DFT results

| Compound | Symmetry | Case | Functional | Remark | Result |
|---|---|---|---|---|---|
| monoclinic MnO6TeZn2 | #15 | at 300 K | r2SCAN+U | - | 50% thermal conductivity accumulation frequency 51 1/cm; 90% thermal conductivity accumulation frequency 113 1/cm |
| cubic AlHfIrMg | #216 | at 600 K | r2SCAN meta-GGA | - | 50% thermal conductivity accumulation frequency at 100 nm grain size 71 1/cm; 90% thermal conductivity accumulation frequency at 100 nm grain size 130 1/cm |
| tetragonal Pt4Si | #129 | - | PBEsol with spin–orbit coupling | - | temperature coefficient of resistivity at 300 K 0.35 % per K; electrical resistivity at 77 K 2.4 μΩ-cm; ρ_wire (8 nm, 300 K, best of three axes) 23 μΩ-cm; current-weighted MFP at 300 K 11 nm; Drude relaxation time at 300 K 18 fs; κ_e (Wiedemann–Franz, 300 K) 59 W m-1 K-1 |
| GaS2 | P-1 | electrons | r2SCAN with spin–orbit coupling | - | (S²σ/τ)_max at T = 300 K subject to abs(S) ≥ 100 μV/K 7.3 ×10¹⁰ W/(m K² s) |
| La2NiPt3Si4 | P-4m2 | - | r2SCAN meta-GGA | - | phonon energy at which the cumulative resistivity at 77 K reaches 50% of its total 7.9 meV |
| tetragonal Fr2O12SrV4 | #123 | - | r2SCAN+U | - | volume per atom 18.8 Å³ per atom |
| cubic AlPtTa | #216 | negative charge carriers (e⁻) | r2SCAN with spin–orbit coupling | The undoped crystal's own electrons and holes change the coefficient by 10 μV/K or more up to 10¹⁹ per cm³ at 900 K, and the second set's often at heavier doping and lower temperature too. Those values hang on the gap, and on giving electrons and holes the same relaxation time. HSE06 gives these bands a gap of 1.12 eV | Seebeck coefficient S at T = 600 K and doping concentration 1e+18 cm⁻³ -505 μV K⁻¹; Seebeck coefficient S at T = 600 K and doping concentration 1e+19 cm⁻³ -316 μV K⁻¹; Seebeck coefficient S at T = 600 K and doping concentration 1e+20 cm⁻³ -142 μV K⁻¹; Seebeck coefficient S at T = 600 K and doping concentration 1e+21 cm⁻³ -46 μV K⁻¹ |
| Ca4MnF10 | R-3m | - | r2SCAN+U | - | average on-site force constant of Ca 145 N/m; average on-site force constant of Mn 108 N/m; average on-site force constant of F 91 N/m |